DD-r2SCAN run on monoclinic HfO2 (P21/c), N on O's site next to Ta on Hf's site, in its lowest form at each charge (remark: not checked against measurements) finished: relaxation volume for q = -1, EF at the VBM = 1.8 Å3, defect relaxation volume in charge state -1 at EF = E_CBM = 0.5 Å3
HSE run on gallium nitride, (Ca_Ga–S_N) defect complex, global-minimum configuration found for each charge state (remark: not checked against measurements) finished: relaxation volume in charge state 0 = 22.3 Å3, rate of change of formation energy with (001) in-plane biaxial tensile strain at charge 0 = -530 meV/%, strain derivative of the defect formation energy under uniaxial tension along [100], charge state 0 = -180 meV/%